First-principles data

KMgBe3N3 (space group P-31m) | r2SCAN+rVV10 | volume per atom 10.9 Å^3/atom
YAu₂Zn (space group Fm3̄m) | r2SCAN | volume per atom 19.5 Å^3/atom